First-principles data

compound  case  method  remark  core-level W 4f7/2 binding energy (from the Fermi level, calibrated to one measured line) [eV]  core-level W 4f7/2 binding-energy shift (relative to the substrate's own line) [eV]
adsorbate-free W(110)  surface W atom (bonded to 10 W, and to Cl and B of the adsorbate; 0.1 Å above the adsorbate-free surface's top heavy atom; one of 3 alike) beside intact adsorbed BCl3, coverage 0.88 per nm²  PBEsol ΔSCF on r2SCAN+rVV10 geometries  its lab check passed, but had no case like this; at best metastable, as a reacted form is lower  31.38  -0.01